## ordered ZnS0.5Te0.5 (P-4m2), -1.5% isotropic strain within the (110) plane
rev-vdW-DF2 results
CBM effective mass: 0.10 m_e

## ordered AlTe0.5Se0.375S0.125 (P3m1), -1.2% isotropic strain within the (0001) plane
PBE+D3(BJ) results
CBM effective mass: 0.56 m_e

## ordered Si0.5Ge0.5S2 (P2_1)
DFT-PBE results
CBM effective mass: 1.27 m_e

## monoclinic LiYO2, -2.4% isotropic strain within the (001) plane
GLLB-SC results
CBM effective mass: 0.54 m_e